monoclinic ZrO2 in P21/c, C on O's site next to Si on Zr's site, charge +3, spin 1/2, on the O site with 3 Zr at a mean 2.09 Å, about C1 symmetry, nucleus: Zr with 6 O at 2.02 to 2.26 Å and 1 C at 2.73 Å, 2.73 Å from the atom with the most spin
functional: hybrid DFT (HSE06)
remark: the isotropic part lacks core polarization
Zr-91 spin-dipolar hyperfine constant A<sub>dip</sub> (A∥ = A<sub>iso</sub> + 2A_dip): -5.47 MHz

HfZrO4 in Pc, W on Hf's site next to interstitial H, polar orthorhombic phase, Hf and Zr in alternate (001) planes, charge -2, spin 1/2, about C1 symmetry, nucleus: Zr with 7 O at 2.05 to 2.22 Å, 3.44 Å from the atom with the most spin
functional: r2SCAN on HSE06 geometries
remark: hardly checked against measurements for such a metal; the isotropic part lacks core polarization; in a test radical the isotropic part was over 25% off the all-electron value
Zr-91 spin-dipolar hyperfine constant A<sub>dip</sub> (A∥ = A<sub>iso</sub> + 2A_dip): -0.50 MHz